Computed values

HSE06 predicts that In4Se3S (P63mc) has a computed E_g of 1.28 eV. HSE06 gives Mg2SeS (P-4m2) (remark: without LO-TO splitting) a highest-frequency Γ mode without LO–TO splitting of 330 cm^-1. Boltzmann equation in r2SCAN+U, with Ca's mass set to 300 gives Ca2 O8 V3 (C2/m, no. 12) (temperature: 300, mass of: Ca, mass: 300.0) a r2SCAN+U BTE mode-averaged phonon linewidth normalized by frequency at 300 K with mass substitution on one element of 3.48 %, a κ_C/(κ_P + κ_C) at T = 300 K (phonon BTE, r2SCAN+U, mass substitution on one element) of 9.34 %, a 4ph share of the total scattering rate of heat-carrying phonons at 300 K (r2SCAN+U phonon BTE, mass substitution on one element) of 5.2 % and a phonon mean free path at 50% cumulative lattice thermal conductivity at 300 K (BTE, r2SCAN+U, one element's mass changed) of 52.0 nm. phonons alone in r2SCAN, at 300 K gives face-centered cubic Rh an electron λ_mfp (300 K, r2SCAN, any SOC correction applied) of 7.7 nm and an intrinsic (phonon-limited) resistivity ρ at 300 K of 4.58 micro-ohm cm. In the lab, it shows a resistivity of 4.51 μΩ cm (293 K, cold worked). r²SCAN gives Cu2 Si2 Th1 (I4/mmm, no. 139) a shear modulus of elasticity of 79 GPa and a Young modulus of 199 GPa. r2SCAN+rVV10 predicts that Sb1 Sc3 Se2 (C2/c, no. 15) has a calculated density of 5.26 g/cm3, a signed distance to the hull of all other phases (positive above) of 40 meV atom⁻¹, a cohesive energy per atom of 5.06 eV/atom and a DOS(E_F) of 0.506 per eV per atom. an optimally tuned hybrid with spin-orbit coupling predicts that Cl1 Ge1 H1 O1 (C2/m, no. 12) has a computed E_g of 4.82 eV. r²SCAN predicts that B2 C2 Ca1 (I4/mcm, no. 140) has a shear modulus of elasticity of 103 GPa and a Young modulus of 249 GPa.